Within r2SCAN+rVV10, the band of the bend of OH bonded to Si (mixed with the Si-O stretch of OH bonded to Si; 3 modes per cell) at the reacting site after the step O-H* + HfCl4 → O-HfCl3* + HCl on α-cristobalite SiO2(101) surface with 4.9 single silanol groups per nm² (cell area 1.6 nm²) (remark: such values missed their lab check in r2SCAN+rVV10; the product may have lower forms; less sure, as it couples to atoms that were held) is found to have a harmonic wavenumber of the lowest mode in the band of 859 cm⁻¹, a ν̃_harm of the band's highest-wavenumber component of 910 cm⁻¹, a harmonic infrared absorption frequency for surface-normal polarisation of 889 cm⁻¹ and a harmonic frequency ω as probed by a surface-parallel IR field of 875 cm⁻¹. The band of the bend of GeH bonded to three Si (2 modes per cell) at the reacting site before the step Cl* + H* → HCl(g) (at neighbouring atoms of two dimers in one row (Ge-Cl and Ge-H)) on otherwise clean Si(001)-2×1 (2.4 nm² cell) was studied in r2SCAN+rVV10, where its harmonic wavenumber of the lowest mode in the band equals 542 cm⁻¹ and its ν̃_harm of the band's highest-wavenumber component equals 557 cm⁻¹.